crystal; symmetry; system; functional; redness a*; yellowness b*; chroma C*; share of sunlight that a flat surface absorbs [%]; transmittance of daylight through a film 10 nm thick [%]; width of the hyperbolic range of photon energy [eV]
Li₆Cu₄P₅; I4̄; wavelength: 633, thickness: 10; DFT (PBEsol); 10; 77; 78; 34; 84; 0.00
AcB₆; Pm3̄m; wavelength: 555, thickness: 10; DFT (PBEsol); -12; -12; 17; 42; 74; 0.00
KNb₂O₅; I4̄m2; wavelength: 633, thickness: 10; DFT (PBEsol); 7; -14; 15; 62; 86; 0.57
In11Ta4F24; P-1; wavelength: 633, thickness: 10; r2SCAN+rVV10; -1; -1; 1; 47; 53; 0.92
NaSb; P4/mmm; wavelength: 288, thickness: 10; r2SCAN meta-GGA; 0.00; -1; 1; 28; 75; 2.47
TcRuAl₂; Fm3̄m; wavelength: 633, thickness: 10; DFT (PBEsol); 31; 25; 40; 25; 70; 0.00
LiCaAg; Pnma; wavelength: 350, thickness: 10; DFT (PBEsol); -1; 10; 10; 24; 53; 0.00
LiIrSb; F4̄3m; wavelength: 633, thickness: 10; DFT (PBEsol); 2; 2; 3; 31; 34; 0.00